First-principles data

formula, symmetry, system, functional, remark, result, measured
HgTe, P63/mmc, -, DFT (PBEsol), doubtful, "near-Fermi-level density of states (DOS, window half-width ≈ 0.2 eV) 0.358 states/eV per atom", -
ZrWC2, P-6m2, "+2.4% (0001) biaxial strain, out-of-plane dimension fixed", DFT-LDA, -, "near-Fermi-level density of states (DOS, window half-width ≈ 0.2 eV) 0.661 states/eV per atom; average v_F 2.919 10⁵ m/s", -
Fe2O3, R-3c, (0001)-plane biaxial strain: -3%, WC, -, "near-Fermi-level density of states (DOS, window half-width ≈ 0.2 eV) 0.748 states/eV per atom; degree of spin polarisation around E_F -99.23 %; max. atomic spin moment m_s 0.896 μB", "unstrained Fe2O3 (α, corundum, R-3c): ordered moment = 5 μB (for Fe, approximate, neutron diffraction)"
LaRu3Si2, P6/mmm, -, DFT (PBEsol), -, "near-Fermi-level density of states (DOS, window half-width ≈ 0.2 eV) 0.929 states/eV per atom", -
LaFeSi, P4/nmm, +0.5% uniaxial strain parallel to [110], DFT (r2SCAN), -, "near-Fermi-level density of states (DOS, window half-width ≈ 0.2 eV) 0.907 states/eV per atom; E_strained − E_unstrained 0.290 meV per atom; uniaxial stress (+ tensile, − compressive) 0.944 GPa", -
NbNiV2Si4, Pmm2, -, DFT (PBEsol), -, "near-Fermi-level density of states (DOS, window half-width ≈ 0.2 eV) 0.479 states/eV per atom", -
CoCuAl2, P4/mmm, -, DFT (PBE), -, "near-Fermi-level density of states (DOS, window half-width ≈ 0.2 eV) 0.533 states/eV per atom; average v_F 4.538 10⁵ m/s; degree of spin polarisation around E_F -10.93 %; max. atomic spin moment m_s 0.217 μB", -
PtNi3Al4, R3, -, DFT-LDA, doubtful, "near-Fermi-level density of states (DOS, window half-width ≈ 0.2 eV) 0.249 states/eV per atom", -